Computed values

compound	case	method	remark	bond length averaged over cation layer 1 as counted from each of the two surfaces [Å]	bond length averaged over cation layer 2 as counted from each of the two surfaces [Å]
isolated slab with 3 metal-atom layers built from bulk P21/c ZrO2 in the (010) orientation	without adsorbed species	r2SCAN+rVV10	not checked against measurements; it may have no barrier to the lower form; only metastable	2.065	2.165